Relaxed structures from a DFT study of these cases:
- an O vacancy with added 2 F near the interface of amorphous HfO2 on amorphous InGaZnO4
- an O vacancy near the interface of amorphous HfO2 on amorphous InGaZnO4

They can include metastable forms and reference structures, such as a clean host or a free molecule. Learned potentials proposed many of the starting structures, and made any amorphous part.

A periodic cell (F2Ga20Hf40In20O159Zn20), relaxed in r2SCAN:
261
Lattice="11 0 0 0 11 0 0 0 26.3517" pbc="T T T"
O 6.082 8.359 0.088
In 1.63 9.611 0.06
O 5.44 0.023 0.496
O 4.048 6.123 0.475
F 5.101 3.984 0.743
Ga 0.837 4.219 0.678
O 3.32 8.561 0.662
Zn 5.244 1.967 0.907
O 10.746 5.713 0.917
In 8.959 2.505 0.982
O 0.074 8.218 1.063
O 7.795 9.713 1.494
Zn 7.102 7.696 1.664
O 7.165 5.539 1.807
In 4.756 9.632 1.813
In 9.832 9.835 1.812
O 0.888 10.405 1.939
Zn 7.226 0.493 1.975
In 2.028 1.115 2.036
O 6.937 2.472 2.122
F 1.936 5.4 2.11
O 1.096 3.041 2.155
Ga 0.441 6.876 2.325
O 3.885 2.073 2.366
In 3.631 6.748 2.397
O 8.878 7.462 2.476
O 9.267 0.945 2.624
Zn 6.036 4.146 2.633
O 9.27 3.792 2.773
Ga 8.749 5.603 2.817
O 5.427 7.873 2.813
Zn 3.03 3.642 3.05
O 1.857 7.79 3.076
O 3.271 10.411 3.052
O 5.96 10.905 3.412
O 4.509 4.904 3.465
Ga 1.601 9.595 3.587
O 10.556 6.002 3.742
Zn 4.316 0.86 3.892
Zn 8.147 2.448 3.882
In 0.188 3.954 3.875
O 10.439 9.442 3.92
O 1.291 0.784 4.163
O 7.859 6.005 4.546
In 10.271 0.516 4.608
In 9.286 7.789 4.604
O 2.069 4.079 4.689
In 5.879 7.306 4.767
O 3.73 6.921 4.856
Ga 6.939 10.442 4.864
O 6.777 3.284 5.031
O 7.404 8.715 5.042
O 10.233 2.728 5.237
O 8.243 0.749 5.256
O 2.036 9.438 5.448
O 3.774 1.758 5.485
In 3.742 4.91 5.556
Ga 7.325 4.815 5.866
In 2.045 0.674 6.14
Zn 5.45 2.222 6.131
Ga 3.048 8.058 6.106
O 5.74 5.724 6.243
O 6.024 0.134 6.321
O 10.998 10.81 6.522
O 9.984 7.604 6.554
O 4.824 8.504 6.667
Zn 0.479 8.861 6.832
Ga 10.667 3.11 6.989
Ga 7.782 1.029 7.117
O 0.118 4.827 7.444
O 8.375 4.926 7.383
O 1.923 7.447 7.403
Ga 4.927 10.175 7.458
O 1.032 1.981 7.646
O 3.393 4.545 7.565
Ga 9.791 6.143 7.613
O 6.507 2.294 7.726
Zn 5.606 7.005 7.739
O 3.174 10.702 7.706
O 9.227 2.214 7.8
Zn 1.812 5.622 8.084
O 8.499 10.627 8.069
In 10.435 0.429 8.468
O 7.246 7.291 8.69
O 0.645 9.557 8.846
In 7.822 3.511 8.948
O 5.794 10.445 9.022
Zn 2.047 2.306 9.206
O 4.543 6.48 9.239
Ga 4.246 4.557 9.278
O 10.287 6.705 9.348
In 7.591 9.22 9.258
Ga 2.429 10.016 9.284
Zn 5.514 1.395 9.468
O 3.962 2.694 9.572
O 6.122 4.509 10.008
O 2.445 5.39 10.093
Ga 10.927 8.362 10.084
O 3.682 8.933 10.057
O 2.167 0.49 10.295
O 7.184 1.99 10.291
O 10.117 0.945 10.43
Ga 3.181 7.148 10.535
O 9.08 3.984 10.574
In 6.346 6.628 10.573
O 9.301 9.06 10.596
Ga 9.667 5.712 10.794
O 1.354 2.773 10.972
O 1.425 7.908 11.068
O 6.525 8.787 11.08
Ga 4.956 9.824 11.191
O 5.064 0.661 11.326
In 8.324 0.668 11.367
Zn 0.67 0.585 11.587
In 3.404 1.851 11.603
Ga 1.732 4.429 11.645
O 8.204 6.44 11.616
Zn 6.753 3.337 11.725
O 4.547 6.746 11.846
O 0.044 5.24 11.906
O 3.502 3.928 12.174
In 9.899 3.224 12.431
In 8.604 8.446 12.536
O 0.266 9.915 12.559
O 7.925 2.167 12.891
Ga 4.466 5.265 12.891
O 4.322 9.417 12.884
Ga 1.069 8.297 12.964
O 8.024 10.492 12.998
O 6.183 4.54 13.13
O 10.752 1.521 13.184
O 2.606 0.981 13.309
O 2.042 6.67 13.437
O 10.404 7.466 13.364
O 1.151 3.877 13.591
Zn 7.776 5.774 13.706
Zn 5.615 8.363 13.727
O 7.28 7.617 13.855
Zn 10.242 10.689 13.946
O 9.404 4.586 13.96
Hf 0.247 5.706 14.133
Zn 3.272 10.317 14.18
Hf 1.395 2.084 14.469
Hf 7.362 0.95 14.601
O 4.283 5.54 14.721
O 1.865 8.84 14.719
O 5.598 2.241 15.042
Hf 3.024 7.152 15.284
Hf 5.657 4.216 15.393
O 8.901 10.853 15.355
O 0.595 0.283 15.502
O 4.736 8.236 15.472
O 7.351 5.134 15.628
O 8.374 2.329 15.709
O 6.015 10.807 15.693
O 2.837 2.608 15.832
O 1.653 5.662 15.812
O 0.035 2.771 15.908
O 10.197 5.971 15.907
O 3.219 10.764 16.068
Hf 9.179 4.237 16.172
Hf 9.925 1.134 16.548
Hf 4.478 1.229 16.507
Hf 1.274 9.706 16.686
O 7.512 7.789 16.884
Hf 5.976 9.081 16.954
O 2.397 7.831 17.139
O 10.789 8.222 17.073
O 5.372 4.315 17.331
Hf 0.591 6.385 17.434
Hf 1.716 3.297 17.474
O 10.85 4.288 17.667
O 10.311 10.548 17.768
O 8.285 4.571 17.948
O 5.834 1.498 17.986
O 5.143 7.478 18.034
Hf 6.742 6.08 18.139
Hf 8.988 8.655 18.073
O 3.426 2.259 18.248
O 7.522 10.065 18.243
O 9.26 1.901 18.302
O 2.102 10.202 18.378
O 2.088 5.087 18.532
O 4.886 10.03 18.488
O 0.956 1.879 18.602
Hf 3.512 8.488 19.021
Hf 5.179 3.224 19.144
O 8.116 7.136 19.219
Hf 9.757 3.7 19.283
O 10.556 6.136 19.288
Hf 6.247 0.25 19.646
Hf 9.797 0.354 19.637
Hf 2.543 0.795 19.66
O 5.82 5.271 19.721
O 1.647 7.711 19.666
O 9.967 9.015 19.857
O 6.827 2.509 20.099
O 4.532 1.275 20.33
Hf 1.352 5.717 20.344
O 8.613 4.726 20.548
O 0.556 0.132 20.624
O 2.977 9.906 20.615
O 8.097 0.005 20.656
O 0.351 4.017 20.697
O 4.227 7.578 20.679
O 9.697 2.119 20.761
O 4.124 3.838 20.793
Hf 9.227 6.614 20.919
Hf 0.778 9.065 21.001
O 2.224 2.005 21.3
O 5.941 9.905 21.384
Hf 4.613 5.73 21.586
Hf 7.429 3.543 21.721
O 0.134 6.951 21.719
O 7.834 7.741 21.819
Hf 0.355 2.251 21.882
O 2.516 5.856 21.956
Hf 4.045 2.341 22.294
O 6.426 5.181 22.327
Hf 4.131 9.24 22.293
Hf 7.795 9.714 22.262
O 10.104 9.4 22.41
O 2.067 8.621 22.566
O 6.111 2.307 22.72
O 4.072 0.242 22.809
O 8.877 5.599 22.901
O 5.059 7.404 23.123
O 8.591 2.896 23.246
O 4.127 4.216 23.303
O 0.432 0.821 23.387
Hf 1.478 6.896 23.432
O 0.28 3.36 23.579
Hf 7.148 6.705 23.576
O 8.522 0.072 23.772
O 7.263 8.697 24.031
O 2.926 1.97 24.065
Hf 10.325 10.281 24.188
Hf 9.616 4.357 24.325
O 6.174 0.058 24.41
Hf 7.182 1.853 24.466
O 3.866 9.378 24.538
O 0.041 5.913 24.558
O 2.96 6.308 24.617
Hf 4.205 0.431 24.837
O 0.614 8.47 24.786
Hf 1.164 1.903 25.012
O 5.784 5.82 24.997
O 5.276 2.344 25.29
Hf 4 4.506 25.259
O 8.469 6.31 25.322
Hf 4.448 7.562 25.403
O 8.043 3.584 25.63
O 9.256 9.156 25.688
Hf 7.29 9.923 25.715
O 0.19 0.22 25.821
Hf 10.195 7.267 25.82
O 2.224 3.707 25.951
O 10.613 3.091 26.09
O 7.976 0.937 26.241
O 2.63 0.654 26.29
Zn 7.06 5.158 26.291

A periodic cell (F2Ga20Hf40In20O159Zn20, charge +1, net moment 1 μB), relaxed in r2SCAN:
261
Lattice="11 0 0 0 11 0 0 0 26.3517" pbc="T T T"
O 6.029 8.341 0.131
In 1.589 9.543 0.079
O 4.012 6.119 0.477
O 5.395 10.985 0.477
O 3.318 8.575 0.591
F 5.081 3.963 0.747
Ga 0.869 4.103 0.679
Zn 5.272 1.944 0.942
O 10.79 5.612 0.879
In 8.957 2.43 1.023
O 0.088 8.129 1.064
O 7.774 9.654 1.508
Zn 7.088 7.622 1.661
O 7.153 5.48 1.829
In 4.767 9.56 1.805
In 9.814 9.715 1.836
O 0.866 10.346 1.945
Zn 7.246 0.438 2.021
In 2.035 1.047 2.043
F 1.959 5.316 2.111
O 6.928 2.415 2.155
O 1.106 2.97 2.169
Ga 0.49 6.781 2.299
O 3.893 2.012 2.377
In 3.663 6.646 2.446
O 8.875 7.415 2.463
O 9.264 0.874 2.636
Zn 6.049 4.087 2.684
O 9.272 3.741 2.777
Ga 8.748 5.555 2.822
O 5.426 7.81 2.831
O 1.893 7.722 3.046
O 3.27 10.35 3.033
Zn 3.043 3.539 3.128
O 5.96 10.832 3.42
O 4.508 4.838 3.495
Ga 1.61 9.518 3.575
O 10.569 5.95 3.713
Zn 4.322 0.788 3.895
Zn 8.173 2.416 3.925
In 0.196 3.905 3.875
O 10.456 9.379 3.929
O 1.299 0.762 4.156
In 10.284 0.464 4.602
O 7.88 5.967 4.554
In 9.297 7.733 4.604
O 2.065 4.042 4.723
In 5.887 7.288 4.795
O 3.735 6.882 4.875
Ga 6.948 10.405 4.882
O 6.781 3.267 5.034
O 7.425 8.679 5.05
O 10.227 2.696 5.237
O 8.252 0.718 5.258
O 2.04 9.396 5.432
O 3.789 1.728 5.468
In 3.743 4.881 5.59
Ga 7.335 4.79 5.882
In 2.053 0.648 6.128
Zn 5.459 2.19 6.133
Ga 3.056 8.032 6.118
O 6.037 0.107 6.335
O 5.753 5.701 6.26
O 10.004 7.571 6.547
O 0.01 10.785 6.516
O 4.837 8.478 6.67
Zn 0.484 8.839 6.83
Ga 10.687 3.091 6.984
Ga 7.802 1.012 7.119
O 8.388 4.91 7.394
O 1.933 7.438 7.422
O 0.132 4.804 7.461
Ga 4.933 10.149 7.469
O 1.049 1.958 7.638
O 3.399 4.544 7.595
Ga 9.809 6.123 7.62
O 6.526 2.279 7.726
O 3.179 10.677 7.685
O 9.244 2.196 7.795
Zn 5.619 6.986 7.755
Zn 1.816 5.618 8.112
O 8.515 10.612 8.073
In 10.452 0.419 8.466
O 7.267 7.287 8.693
O 0.644 9.552 8.842
In 7.856 3.492 8.955
O 5.799 10.428 9.037
Zn 2.083 2.291 9.185
Ga 4.27 4.544 9.303
O 4.584 6.455 9.276
O 10.31 6.711 9.347
In 7.617 9.212 9.27
Ga 2.428 9.997 9.266
Zn 5.562 1.403 9.454
O 3.994 2.681 9.549
O 6.157 4.486 10.035
O 3.708 8.91 9.984
O 2.458 5.413 10.113
Ga 10.941 8.365 10.095
O 2.21 0.475 10.284
O 7.238 1.967 10.296
O 10.146 0.953 10.428
Ga 3.205 7.16 10.545
O 9.105 3.988 10.575
In 6.391 6.615 10.572
O 9.319 9.072 10.62
Ga 9.691 5.715 10.787
O 1.404 2.763 10.959
O 1.451 7.939 11.076
O 6.539 8.799 11.092
Ga 4.965 9.857 11.102
O 5.124 0.682 11.311
In 8.369 0.65 11.386
Zn 0.707 0.623 11.569
In 3.449 1.842 11.58
Ga 1.758 4.422 11.643
O 8.239 6.45 11.616
Zn 6.782 3.322 11.726
O 0.057 5.238 11.908
O 4.59 6.767 11.884
O 3.565 3.93 12.109
In 9.907 3.243 12.439
In 8.629 8.463 12.571
O 0.32 9.974 12.575
O 4.25 9.427 12.762
O 7.98 2.181 12.901
Ga 4.506 5.242 12.879
Ga 1.099 8.353 12.967
O 6.226 4.54 13.144
O 8.162 10.52 13.07
O 10.835 1.579 13.191
O 2.711 1.014 13.33
O 2.042 6.716 13.448
O 10.434 7.5 13.356
Zn 5.533 8.242 13.448
O 1.252 3.945 13.563
Zn 7.801 5.798 13.686
O 7.231 7.617 13.801
O 9.421 4.617 13.973
Zn 10.319 10.753 13.973
Hf 0.254 5.731 14.118
Zn 3.343 10.327 14.168
Hf 1.49 2.149 14.436
Hf 7.505 1.008 14.657
O 4.275 5.533 14.701
O 1.889 8.887 14.736
O 5.724 2.305 15.066
Hf 3.005 7.138 15.259
O 4.708 8.239 15.269
Hf 5.697 4.272 15.381
O 9.059 10.945 15.444
O 0.745 0.358 15.529
O 8.508 2.405 15.742
O 7.355 5.26 15.664
O 6.14 10.901 15.714
O 2.944 2.661 15.811
O 1.658 5.649 15.822
O 0.173 2.859 15.876
O 10.212 6.05 15.895
O 3.466 10.736 16.081
Hf 9.187 4.325 16.201
Hf 4.553 1.337 16.509
Hf 10.107 1.244 16.624
O 7.487 8.254 16.75
Hf 5.768 9.136 16.721
Hf 1.308 9.743 16.68
O 10.816 8.305 17.041
O 2.402 7.861 17.121
O 5.4 4.326 17.325
Hf 1.764 3.383 17.421
Hf 0.598 6.442 17.42
O 10.838 4.312 17.655
O 10.443 10.625 17.836
O 5.061 7.464 17.872
Hf 9.008 8.882 17.945
O 5.865 1.517 18.044
O 8.262 4.665 17.961
Hf 6.643 6.128 18.101
O 9.319 2.025 18.325
O 3.475 2.334 18.25
O 2.245 10.233 18.335
O 1.04 1.871 18.439
O 2.083 5.159 18.521
O 7.927 10.483 18.535
O 5.079 9.954 18.557
O 8.055 7.295 19.003
Hf 3.491 8.527 18.985
Hf 5.229 3.275 19.17
O 10.555 6.124 19.222
Hf 9.712 3.862 19.317
Hf 9.553 0.469 19.645
Hf 2.531 0.874 19.61
Hf 6.241 0.271 19.711
O 5.755 5.39 19.671
O 1.63 7.757 19.652
O 9.943 8.842 19.846
O 6.883 2.694 20.148
O 4.56 1.336 20.34
Hf 1.314 5.728 20.341
O 0.413 0.187 20.556
O 8.624 4.959 20.597
O 2.917 9.957 20.625
O 0.393 3.984 20.658
Hf 9.219 6.931 20.661
O 4.209 7.637 20.657
O 9.585 2.254 20.799
O 4.104 3.883 20.782
O 8.002 0.101 20.929
Hf 0.746 9.131 20.97
O 2.221 1.983 21.299
Hf 4.584 5.77 21.549
O 5.833 9.918 21.496
O 0.073 6.914 21.687
Hf 7.595 3.614 21.836
Hf 0.326 2.196 21.85
O 2.501 5.88 21.939
O 7.809 7.699 21.867
Hf 4.094 2.419 22.274
O 6.337 5.164 22.284
Hf 4.053 9.133 22.268
O 10.052 9.358 22.379
Hf 7.702 9.689 22.396
O 1.99 8.613 22.544
O 4.154 0.293 22.785
O 6.154 2.386 22.756
O 8.629 5.235 23.105
O 4.974 7.355 23.098
O 8.68 2.679 23.338
O 0.418 0.728 23.352
O 4.043 4.17 23.355
Hf 1.407 6.861 23.412
O 0.334 3.257 23.58
Hf 7.119 6.59 23.592
O 8.518 10.935 23.902
O 2.946 1.736 23.964
O 7.194 8.59 24.102
Hf 10.347 10.168 24.179
Hf 9.654 4.172 24.408
O 6.186 10.986 24.372
Hf 7.185 1.792 24.492
O 10.962 5.847 24.494
O 3.855 9.371 24.459
O 2.9 6.306 24.633
O 0.583 8.393 24.771
Hf 4.253 0.383 24.936
Hf 1.16 1.78 24.987
O 5.752 5.793 25.006
O 5.267 2.273 25.31
Hf 3.962 4.534 25.304
O 8.411 6.339 25.408
Hf 4.422 7.564 25.388
O 8.041 3.52 25.693
O 9.27 9.091 25.732
Hf 7.317 9.863 25.741
O 0.202 0.133 25.797
Hf 10.171 7.174 25.832
O 2.234 3.592 25.907
O 10.636 2.952 26.11
O 2.619 0.629 26.293
O 7.937 0.883 26.287
Zn 7.052 5.112 26.302

A periodic cell (F2Ga20Hf40In20O159Zn20), relaxed in r2SCAN:
261
Lattice="11 0 0 0 11 0 0 0 26.3517" pbc="T T T"
O 7.89 1.044 0.061
O 6.064 8.366 0.1
In 1.7 9.27 0.265
O 5.155 0.071 0.48
O 4.34 5.679 0.462
F 1.565 6.261 0.483
O 3.445 8.262 0.644
Ga 0.905 4.398 0.673
In 9.565 2.191 0.9
Zn 5.211 2.005 1.005
O 10.344 5.611 1.054
O 10.955 8.123 1.158
O 7.63 9.764 1.496
Zn 6.959 7.445 1.582
O 7.125 5.372 1.713
In 4.846 9.5 1.787
In 1.854 1.048 1.893
O 0.663 2.829 1.933
In 9.655 9.632 1.904
O 0.762 10.301 1.874
Zn 7.254 0.594 2.026
In 3.572 6.522 2.207
O 3.663 2.03 2.255
Ga 0.461 6.762 2.315
O 6.572 2.388 2.405
Ga 8.9 5.487 2.373
O 8.698 7.424 2.428
F 1.809 5.048 2.456
O 9.261 0.813 2.631
O 9.181 3.634 2.696
O 5.327 7.671 2.767
Zn 6.119 4.185 2.931
O 3.193 10.303 2.856
O 1.891 7.694 2.985
O 5.885 10.761 3.379
Zn 3.13 3.324 3.486
O 4.429 4.821 3.55
Ga 1.575 9.513 3.537
Zn 4.239 0.718 3.728
O 10.463 5.919 3.689
In 0.131 3.842 3.778
Zn 8.104 2.447 3.87
O 10.37 9.303 3.948
O 1.239 0.701 4.083
O 7.664 5.973 4.541
In 10.213 0.418 4.585
In 9.138 7.606 4.555
In 5.794 7.208 4.741
O 1.937 3.902 4.859
O 3.645 6.9 4.925
Ga 6.865 10.377 4.856
O 6.738 3.294 5.043
O 7.304 8.65 5.05
O 8.172 0.705 5.219
O 10.193 2.659 5.199
O 3.747 1.726 5.296
O 2.007 9.419 5.394
In 3.585 4.957 5.658
Ga 7.234 4.827 5.91
Zn 5.413 2.176 6.043
In 2 0.661 6.066
Ga 2.993 8.067 6.149
O 5.96 0.12 6.303
O 5.617 5.664 6.328
O 9.909 7.547 6.509
O 10.961 10.778 6.494
O 4.752 8.503 6.72
Zn 0.377 8.829 6.773
Ga 10.652 3.094 6.931
Ga 7.738 1.023 7.079
O 8.306 4.928 7.409
O 1.826 7.459 7.416
O 0.051 4.799 7.48
Ga 4.874 10.179 7.464
O 1.002 1.953 7.61
O 3.253 4.535 7.647
Ga 9.734 6.128 7.617
O 6.45 2.278 7.692
O 3.12 10.73 7.664
O 9.192 2.206 7.755
Zn 5.56 7.013 7.75
O 8.45 10.63 8.057
Zn 1.704 5.652 8.165
In 10.396 0.433 8.437
O 7.21 7.298 8.693
O 0.582 9.566 8.833
In 7.798 3.487 8.928
O 5.739 10.446 9.034
Zn 2.022 2.318 9.166
Ga 2.366 10.025 9.24
Ga 4.198 4.564 9.308
O 4.516 6.475 9.28
O 10.257 6.71 9.349
In 7.555 9.227 9.258
Zn 5.497 1.42 9.442
O 3.935 2.698 9.56
O 6.094 4.498 10.026
O 3.633 8.936 9.992
O 2.401 5.43 10.145
Ga 10.889 8.377 10.086
O 2.148 0.496 10.269
O 7.177 1.975 10.272
O 10.095 0.96 10.407
O 9.013 3.995 10.591
In 6.334 6.62 10.566
Ga 3.155 7.176 10.56
O 9.26 9.075 10.609
Ga 9.629 5.716 10.792
O 1.346 2.785 10.951
O 1.389 7.93 11.076
O 6.473 8.796 11.08
Ga 4.909 9.866 11.103
O 5.057 0.69 11.308
In 8.315 0.661 11.358
Zn 0.65 0.624 11.558
In 3.385 1.855 11.575
O 8.181 6.462 11.627
Zn 6.763 3.351 11.705
Ga 1.705 4.433 11.666
O 10.994 5.231 11.917
O 4.546 6.768 11.896
O 3.5 3.932 12.148
In 9.861 3.24 12.444
O 0.268 9.954 12.548
In 8.575 8.464 12.561
O 4.214 9.426 12.775
O 7.928 2.176 12.881
Ga 4.47 5.241 12.893
Ga 1.05 8.333 12.965
O 8.036 10.511 13.014
O 6.192 4.541 13.146
O 10.774 1.561 13.186
O 2.627 1.012 13.313
O 2.005 6.69 13.437
O 10.382 7.497 13.371
Zn 5.503 8.26 13.478
O 1.168 3.921 13.592
Zn 7.756 5.803 13.728
O 7.204 7.634 13.845
O 9.379 4.606 13.984
Zn 10.288 10.723 13.955
Hf 0.211 5.731 14.134
Zn 3.271 10.326 14.152
Hf 1.425 2.123 14.464
Hf 7.414 0.962 14.612
O 4.255 5.514 14.722
O 1.844 8.857 14.729
O 5.648 2.25 15.049
Hf 2.983 7.133 15.261
O 4.702 8.216 15.313
Hf 5.667 4.228 15.396
O 8.968 10.874 15.369
O 0.67 0.312 15.505
O 8.421 2.348 15.711
O 7.338 5.199 15.682
O 6.09 10.821 15.713
O 2.875 2.616 15.838
O 1.636 5.658 15.818
O 0.079 2.787 15.92
O 10.186 6.008 15.918
O 3.343 10.735 16.052
Hf 9.187 4.254 16.195
Hf 4.524 1.258 16.514
Hf 9.995 1.146 16.565
Hf 1.302 9.73 16.711
Hf 5.846 9.025 16.766
O 7.517 8.021 16.916
O 2.4 7.847 17.127
O 10.805 8.248 17.121
O 5.373 4.252 17.326
Hf 0.597 6.402 17.445
Hf 1.763 3.336 17.479
O 10.882 4.322 17.651
O 10.488 10.591 17.802
O 5.09 7.385 17.894
O 5.852 1.45 18.025
O 8.303 4.589 17.959
Hf 6.747 6.087 18.136
Hf 9.038 8.729 18.129
O 9.323 1.955 18.293
O 3.469 2.259 18.256
O 2.253 10.246 18.344
O 2.112 5.128 18.544
O 5.102 9.899 18.51
O 7.955 10.376 18.533
O 1.024 1.96 18.649
Hf 3.546 8.477 19
Hf 5.217 3.192 19.145
O 8.116 7.163 19.194
Hf 9.824 3.746 19.299
O 10.58 6.118 19.309
Hf 9.677 0.386 19.634
Hf 6.311 0.228 19.731
Hf 2.561 0.819 19.675
O 5.841 5.267 19.688
O 1.661 7.751 19.672
O 9.98 8.947 19.96
O 6.842 2.476 20.155
O 4.559 1.241 20.362
Hf 1.376 5.743 20.363
O 8.634 4.746 20.538
O 0.524 0.146 20.607
O 4.262 7.568 20.643
O 2.995 9.898 20.608
O 9.702 2.165 20.75
O 0.42 4.01 20.713
O 4.17 3.797 20.783
O 8.106 0.141 20.901
Hf 9.253 6.658 20.91
Hf 0.801 9.097 21.031
O 2.274 1.975 21.373
O 5.981 9.899 21.427
Hf 4.669 5.692 21.579
Hf 7.52 3.515 21.73
O 0.16 7.003 21.737
Hf 0.385 2.203 21.865
O 7.904 7.804 21.851
O 2.546 5.895 21.965
Hf 4.186 9.194 22.246
Hf 4.125 2.301 22.318
O 6.504 5.176 22.284
Hf 7.892 9.754 22.374
O 2.083 8.651 22.595
O 10.072 9.533 22.566
O 4.024 0.195 22.838
O 6.16 2.388 22.875
O 8.936 5.628 22.852
O 5.099 7.346 23.07
O 8.714 2.869 23.233
O 4.154 4.244 23.205
O 0.616 0.797 23.45
Hf 1.536 6.922 23.443
O 0.412 3.374 23.507
Hf 7.228 6.705 23.558
O 8.5 0.112 23.985
O 7.203 8.751 24.081
O 3.254 2.094 24.297
Hf 9.688 4.396 24.307
Hf 10.388 10.399 24.36
O 3.976 9.23 24.489
O 6.105 0.296 24.583
Hf 7.322 1.959 24.57
O 0.066 5.996 24.55
O 3.001 6.28 24.624
Hf 4.105 0.206 24.871
O 5.886 5.809 24.91
O 0.625 8.602 24.893
Hf 1.193 2.058 25.004
Hf 3.999 4.314 25.175
O 8.489 6.35 25.27
Hf 4.562 7.388 25.315
O 8.244 3.585 25.592
O 5.567 3.048 25.751
Hf 10.16 7.261 25.845
O 9.264 9.219 25.79
Hf 7.272 9.991 25.761
O 10.767 0.828 25.91
O 10.754 3.408 25.906
O 2.356 0.349 26.109
O 2.297 3.617 26.074
Zn 6.853 4.78 26.252
